Simulation summary

Calculations on Cl-precovered Ru(0001) (7.9 Cl per nm²) with adsorbed HI (in-plane cell area 1.02 nm²) with optB88-vdW//rev-vdW-DF2 (remark: the same calculation in rev-vdW-DF2 missed its lab check on clean surfaces; an adsorbed state may be short-lived; it binds differently on the clean surface) yield a change in adsorption energy from the clean surface (positive if weaker) of 0.52 eV.